rev-vdW-DF2 predicts that the band of the Hf-O stretch of O bonded to Hf and O (mixed with the bend of OH bonded to Hf and Si; 2 modes per cell) at the reacting site after the step O-HfCl3* + H2O2 → O-HfCl2(OOH)* + HCl (earlier: HfCl4 binds at O-H and loses Cl as HCl) on (101) surface of α-cristobalite SiO2 with 4.9 Q³ silanols/nm² (cell covering 1.6 square nanometres) (remark: the product may have lower forms) has an average length of the bonds undergoing the stretching vibration of 2.058 angstrom.